Simulation summary

[r²SCAN+rVV10] polar orthorhombic HfO₂ (space group 29) with cation-site Ca at 3.12% and compensating O vacancies on 1.56% of the O sublattice, (001) film, +1% biaxial strain, one Hf₃₁CaO₆₃ SQS, lowest-barrier unconstrained switching path found, 32 f.u.: cell volume per cation at the saddle point = 34.10 Å3, calculated band gap (at the transition state) = 4.07 eV
[ωB97M-V//ωB97X-D3(BJ)] dissociative electron capture by gaseous GeOBr to give GeBr + O⁻ (remark: not checked against measurements): minimum energy thermochemically required for the reaction at 0 K = 2.50 eV
[r²SCAN] amorphous InGaZnO₄ quenched at 270 K/ps, Zn atom (bonded to 4 O; to 5 O without the defect; 2.59 Å from the defect) at an O vacancy (charge 0; the missing O was bonded to 1 In, 2 Ga and 1 Zn; nearest metals In at 1.2 Å, Ga at 1.7 Å, Ga at 2.3 Å, Zn at 2.6 Å and In at 3.6 Å) (remark: such values missed their lab check; a learned potential made the glass): ⁶⁷Zn NQCC (C_Q) = 19.7 MHz, asymmetry η_Q of the quadrupole coupling tensor = 0.76
[RPBE//rev-vdW-DF2] elementary step CCHCHCCCHO* + * → CCHCHCCCO* + H* on Ir(211) (remark: not checked against measurements): reaction energy with each species adsorbed separately = -0.32 eV
[harmonic transition-state theory on optB88-vdW//rev-vdW-DF2] elementary step CH₃CH₂C(O)CCHC* + O* → CH₃CHC(O)CCHC* + OH* on Mo(110) (remark: the same calculation in rev-vdW-DF2 missed its lab check on barriers): log10 of the forward rate coefficient in s⁻¹ per surface site at 200 °C, for unit coverages of the reactants = -0.5, log10 of the forward rate coefficient in s⁻¹ per surface site at 300 °C, for unit coverages of the reactants = 1.7, log10 of the forward rate coefficient in s⁻¹ per surface site at 400 °C, for unit coverages of the reactants = 3.4, base-10 logarithm of the per-site reverse rate constant in s⁻¹ at 300 °C and unit coverages = 10.3
[HSE06-D3(BJ) on r²SCAN+rVV10 geometries] one Cl atom on free-standing monolayer h-BN with a divacancy (remark: barely checked against measurements): atomic binding energy at the strongest binding site (free-atom reference, exothermic positive) = 4.50 eV, energy relative to ½ Cl2 (at its deepest site) = -3.19 eV, energy relative to an adatom on the pristine sheet (at its deepest site) = -4.00 eV
[rev-vdW-DF2] Rh(cyclo-CCHCHCHCH)* → Rh* + cyclo-CCHCHCHCH* on Rh(111) (remark: this method missed its lab check): barrier height from the adsorbed reactant to the transition state = 0.92 eV
[GGA-PBEsol] wurtzite GaN with Ca on 8.33% of the cation sites and Hf on 8.33% of the cation sites, stress-free, one quasi-random Ga40Ca4Hf4N48 cell (remark: not checked against measurements): unit-cell dimension a = 3.266 angstrom, lattice parameter c = 5.230 angstrom
[HSE06 on r²SCAN geometries] In-Ga-Zn oxide (amorphous, 1:3:2 metal atomic ratio), O atom (bonded to 2 Ga and 1 Zn; 2.47 Å from the defect) at an O vacancy holding one H (charge -1; as H on metal; the missing O was bonded to 2 In and 1 Ga; nearest metals Ga at 1.8 Å, In at 1.8 Å, In at 2.0 Å, Ga at 3.2 Å and Ga at 3.2 Å) (remark: such values missed their lab check; a learned potential made the glass; it may ionize in a larger cell; metals trap two of the electrons, and in HSE06 such forms are almost never as stable as charge +1): ¹⁷O C_Q = 5.76 MHz
[ωB97M-V//ωB97X-D3(BJ)] Sr(OH)₂⁺ → OH⁺ + Sr(OH) (gas phase) (remark: not checked against measurements): energy of dissociation at 0 K = 9.07 eV
[RPBE ΔSCF on r²SCAN+rVV10 geometries] bare NiAl(110), C atom (in C4F4; bonded to F and 2 C) of reacted hexafluorobutadiene (split into 2 × F (on Al) and C4F4 (on Al and Ni)), coverage 1.08 per nm² (remark: not checked against measurements; other products may be lower): core-level C 1s binding-energy shift (relative to C bonded to 2 C and F in gaseous C4F6, after adding the adsorbate-free surface's work function) = -3.27 eV
[HISS] m-HfO₂, Sn-vacancy pair (SnHf–VO), O site with Hf coordination number 3 and average bond distance 2.08 Å, supercell moment 1 μB for charge +1, 0 μB for charge 0 (remark: one charge is never the lowest (negative U); such values missed their lab check): vertical photoluminescence energy for electron capture at charge +1 = 1.70 eV, vertical defect-to-conduction-band transition energy, initial charge 0 = 4.67 eV